Calculated properties

We ran DFT-r2SCAN on Pb2HgF6 (Immm) and found that its F 2p orbital occupancy per atom is 5.6 and its occupied F 2p band center relative to the valence band maximum is -2.65 eV.
We ran DFT-r2SCAN on Y12Co6Si (Im-3) and found that its modulus of elasticity in shear is 33.8 GPa, its modulus of elasticity is 84.7 GPa, its Poisson's coefficient ν is 0.25, its mass density is 5.36 g/cm3, its inverse volume compressibility is 56.8 GPa and its universal elastic anisotropy (A_U) is 0.00.
We ran r2SCAN+U on monoclinic Ba1 Co1 O5 Sb1 (C2/c) and found that its shortest Co–O distance is 1.87 angstrom, its shortest Sb–O distance is 1.96 angstrom and its shortest Ba–O distance is 2.61 angstrom.
When rhombohedral ordered Cd0.5Zn0.5Te (R3m) is calculated with r2SCAN+rVV10, the energy separation ΔE to the next valence band is 0.00 eV.